Calculated properties

V_In–2H complex near the interface of a-HfO₂ on a-In₂O₃, within non-crystalline In₂O₃, 3.0 Å from interface no. 1 / DFT (r2SCAN) (remark: one site in one model; one charge is only metastable; the glass itself may hold the carrier; includes a wider rearrangement of the stack; a broken-symmetry spin state; the same calculation in HSE06 missed its lab check) / Fermi level above the amorphous In₂O₃ VBM at which charge states +4 and +3 have equal formation energy: -0.20 eV